DFT results

When Hg$_{2}$SnPbAs$_{4}$ in I$\bar{4}$2m is calculated with SevenNet-0 (machine-learned potential), the ΔH$_{f}$ is 0.04 eV per atom.
When ordered Hg$_{0.4}$Zn$_{0.6}$Se$_{0.8}$Te$_{0.2}$ in R3m is calculated with Stillinger-Weber (force field), the volume per atom is 25.9 Å^3/atom.
When ScHfN2 in P4/mmm is calculated with vdW-DF-cx, the density of states within about 0.2 eV of the Fermi energy is 0.216 states/eV per atom and the mean carrier speed at the Fermi energy is 9.226 10⁵ m/s.
We ran HSE06 hybrid DFT on CsKLiInCl6 in P3m1 and found that its calculated E$_{gap}$ is 5.00 eV.
We ran HSE06 hybrid DFT on CaCd$_{2}$Zn$_{2}$S$_{5}$ in R3m and found that its ρ$_{calc}$ is 3.815 g/cm³, its ⟨d$_{NN}$⟩ is 2.444 Å, its lattice constant a is 4.062 Å, its unit cell dimension c is 50.81 Å and its first-shell ⟨d⟩ at the S site is 2.497 Å.
We ran PET-OMat-S+D3(BJ) (machine-learned potential) on ordered In$_{0.25}$Ga$_{0.75}$Te$_{0.75}$Se$_{0.25}$ in P3m1 ((0001) biaxial strain, ε$_{∥}$ = +1.5%, ε$_{⊥}$ = 0) (remark: without LO-TO splitting) and found that its highest phonon wavenumber at q = 0 (without LO–TO splitting) is 273 1/cm.
We ran PBEsol+DMFT on the barium lanthanum ruthenium oxide Ba2LaRuO6 in R-3, #148 (+0.75% biaxial strain parallel to (0001)) (remark: not the ground state) and found that its calculated E$_{gap}$ is 1.31 eV.
We ran HISS on Sr$_{2}$Si$_{3}$Al in P$\bar{6}$m2 (remark: doubtful) and found that its density of states within about 0.2 eV of the Fermi energy is 0.390 states/eV per atom.
We ran optPBE-vdW on fergusonite lutetium niobate in C2/c and found that its volume per atom is 12.2 Å^3/atom.
We ran HSE06 hybrid DFT on Ta$_{4}$FeCo in I422 (remark: without LO-TO splitting) and found that its highest phonon wavenumber at q = 0 (without LO–TO splitting) is 276 1/cm.
We ran r2SCAN meta-GGA on ScPtPdIn in F$\bar{4}$3m ((111) biaxial strain, ε$_{∥}$ = -3.6%, ε$_{⊥}$ = 0) and found that its lowest zone-centre optic mode frequency (negative when imaginary) is 94.70 1/cm.
We ran DFT (PBEsol) on YRhPtPd in Pmmm (remark: without LO-TO splitting) and found that its highest phonon wavenumber at q = 0 (without LO–TO splitting) is 208 1/cm.
We ran r2SCAN meta-GGA on AlB2N3 in I-4m2 (at 3 GPa) and found that its volume change is -0.945 %.
We ran r2SCAN meta-GGA on Mg$_{2}$NiCu$_{3}$ in R$\bar{3}$m and found that its volume per atom is 13.7 Å^3/atom.
When Ti5HfCN5 in P3m1 is calculated with HSE03, the calculated E$_{gap}$ is 0.00 eV.
When Hf$_{3}$Ni$_{2}$Ga in P4/mmm is calculated with r2SCAN meta-GGA, the ΔH$_{f}$ is -0.39 eV per atom.
When Cs$_{2}$PdF$_{6}$ in Fm$\bar{3}$m is calculated with DFT (PBEsol), the calculated lowest direct bandgap is 2.332 eV.
We ran MACE-MPA-0 (machine-learned potential) on TeSe3O in P1 (+2% biaxial strain in the (010) plane, other dimensions held) and found that its lowest zone-centre optic mode frequency (negative when imaginary) is 28.12 1/cm.
We ran SevenNet-0 (machine-learned potential) on Sc$_{5}$InN$_{6}$ in Pmmm and found that its shear modulus (VRH average) is 98.22 GPa, its Young's modulus (Voigt–Reuss–Hill average) is 250.8 GPa, its polycrystalline Poisson's ratio ν (Hill average) is 0.277, its polycrystalline longitudinal sound velocity is 7.971 km/s, its aggregate shear-wave velocity V$_{S}$ is 4.429 km/s and its Debye temperature from elastic constants is 646.8 K.
When TaWV$_{2}$S$_{8}$ in Pmm2 ((010) biaxial strain, ε$_{∥}$ = +2.4%, ε$_{⊥}$ = 0) is calculated with DFT-LDA, the density of states within about 0.4 eV of the Fermi energy is 0.628 states/eV per atom and the largest local spin magnetic moment μ$_{spin}$ is 0.050 μB.
When Ba3Sr in P-6m2 is calculated with r2SCAN meta-GGA, the volume per atom is 63.6 Å^3/atom.
When CuAu-ordered Ga$_{0.5}$Al$_{0.5}$N in P$\bar{4}$m2 (sheared by +1.12% between the [100] and [001] axes) is calculated with DFT (PBEsol), the lowest zone-centre optic mode frequency (negative when imaginary) is 251.8 1/cm, the average κ$_{L}$ at room temperature is 132.6 W/mK, the κ$_{L}$ perpendicular to c at room temperature is 145.0 W/mK, the c-axis κ$_{lat}$ at room temperature is 107.9 W/mK and the directionally averaged lattice thermal conductivity at room temperature without isotope scattering is 141.4 W/mK.
When Cr$_{2}$FeAl in Pmmm ((001) biaxial strain, ε$_{∥}$ = +2.4%, ε$_{⊥}$ = 0) is calculated with optB88-vdW+SOC (remark: doubtful), the density of states within about 0.2 eV of the Fermi energy is 0.875 states/eV per atom, the largest local spin magnetic moment μ$_{spin}$ is 1.551 μB and the largest single-atom μ$_{orb}$ (magnitude) is 0.035 μB.
We ran HSE06 hybrid DFT on TiPtTe$_{4}$ in P$\bar{3}$m1 (remark: doubtful: it includes the strain energy of another functional's geometry) and found that its ΔH$_{f}$ is -0.65 eV per atom.